KLaZr2O6 (space group No. 123), under 10 GPa pressure | PBEsol | lattice parameter a: 4.013 angstrom | c-axis lattice parameter: 8.189 angstrom | crystal density: 5.746 g/cm3 | mean nearest-neighbour (NN) spacing: 2.177 angstrom | distance from zirconium to the closest atom in its first coordination shell: 2.021 angstrom | longest Zr–X distance (X = first-shell neighbor): 2.073 angstrom